{"formula": "SnMn3", "sg": "Pm-3n", "case": "lattice parameters set to V3Sn values", "xc": "DFT-PBEsol", "total magnetic moment per atom [Bohr magnetons per atom]": 1.73}